DFT results

We ran HSE06 on an O vacancy with added H and F near the interface of amorphous SiO2 on amorphous InGaZnO4 (3.3 Å into the amorphous InGaZnO4 from interface 1) (remark: one site in one model; includes a wider rearrangement of the stack; a lower structure may be missing; not checked against measurements) and found that its ΔE_pass vs. gas-phase H2 and F2 molecules, negative if exothermic, EF at the mid-gap of a-InGaZnO4 is -4.31 eV and its ΔEr of passivation by HF incorporation (ΔEr < 0 exothermic), EF = midgap of a-InGaZnO4 is -1.41 eV.

When an O vacancy with added H and F near the interface of amorphous Al2O3 on amorphous InGaZnO4 (5.1 Å into the amorphous Al2O3 from interface 1) is calculated with HISS (remark: one site in one model; a nearby site is lower; a lower state of another sort isn't counted; a lower structure may be missing; not checked against measurements), the ΔE_pass vs. gas-phase H2 and F2 molecules, negative if exothermic, EF at the mid-gap of a-InGaZnO4 is -6.22 eV and the ΔEr of passivation by HF incorporation (ΔEr < 0 exothermic), EF = midgap of a-InGaZnO4 is -3.18 eV.